BaCuBSe3 (C2/m), (100) surface, 5.1 Å film / HSE12s+SOC / calculated smallest direct gap 1.932 eV
tetragonal NbRu5Si4(1 1 0) surface (#123), 8.2 Å thick layer / PBEsol / work function 4.87 eV
tetragonal MgPd9Cu2 (#123), substitutional Ag on the Cu site, 1 out of 8 / HSE06 / density of states within about 0.4 eV of the Fermi level 0.647 states/eV per atom
Ca2AlSi, (010) slab, ~11 Å thick, indexed on the ordered crystal's axes / LDA / work function 2.67 eV
monoclinic ordered In0.5Al0.5N (#8), neutral vacant In site (site 2 of 3), 32-atom host supercell / LDA / calculated gap between filled and empty levels 0.114 eV
trigonal KMnSbI6(11-20) surface (#149), 3.8 Å thick layer / HISS (remark: doubtful: a label or description may not fit the structure that was computed) / electron affinity 4.50 eV
orthorhombic MgGa(0 1 0) surface (#63), 9.8 Å thick layer / PET-MAD-S 1.6 (machine-learned potential) / surface energy 0.78 J/m2
orthorhombic ordered Si0.5Ge0.5O2 (#20) / HSE06 / energy of mixing from SiO2 and GeO2 in the P212121 structure 10.45 meV/atom
tetragonal Sc5FeZn4(1 1 0) surface (#123), 9.1 Å thick layer / r²SCAN (remark: doubtful) / work function 3.71 eV
MoCu (P4/mmm), (110) surface, 3.6 Å film / optB86b-vdW / work function 4.50 eV
orthorhombic Nb2CN (#36) / HSE06 / calculated band gap 0.00 eV
orthorhombic La3YBi4 (#65) / PET-OMat-S (machine-learned potential) / bulk modulus 47 GPa